{"formula": "Rh(111) with a terrace F density of 9.1 per nm²", "case": "etch step *RhF2 + *F → RhF3(g) (the Rh is an adatom, and takes F from the terrace), surface unit cell of 0.99 nm²", "xc": "r2SCAN+rVV10", "remark": "not checked against measurements; its electronic state is in doubt; r2SCAN+rVV10's magnetism here may be an artefact; the open-shell product is less sure", "ΔE_rxn (to separated products) [eV]": 2.50, "energy to desorb the gaseous product [eV]": 2.57, "desorption energy of the gaseous product from its lowest adsorbed form found [eV]": 2.76}
{"formula": "Al(EtCp)Cl2 adsorbed on Al/Co-terminated CoAl(110)", "xc": "rev-vdW-DF2", "vibrational zero-point energy change accompanying adsorption [eV]": -0.05, "q_Bader(ads) [e]": -0.80, "work function shift on adsorption at 1 adsorbate per 1.6 nm² [eV]": -0.15, "ω_max of the adsorbate (harmonic) [cm⁻¹]": 3051}
{"formula": "cyclo[C(CH2CH3)CH2CH2CH2CH] adsorbate on the Ni-terminated δ-Ni2Si(100) facet (axes b < a < c)", "xc": "RPBE//rev-vdW-DF2", "remark": "the same calculation in rev-vdW-DF2 missed its lab check", "energy of adsorption (negative = exothermic) [eV]": -0.18, "formation energy relative to CH4(g) and H2(g) [eV]": 6.61}
{"formula": "Mo(110), with half a layer of O in threefold hollows (2×1)", "case": "Ta atom (in C8H24N4Ta; bonded to 4 N, and to 2 O of the surface) of reacted Ta(NMe2)5 (split into C8H24N4Ta (on Mo and O) and C2H6N (on Mo)), coverage 0.89 per nm²", "xc": "r2SCAN ΔSCF on r2SCAN+rVV10 geometries", "remark": "its lab check passed, but had no case like this; its calibration, in a metal, may not carry over; other products may be lower; less sure for a transition metal in a compound", "Ta 4f7/2 binding energy (referenced to the Fermi level, calibrated to one measured line) [eV]": 25.25}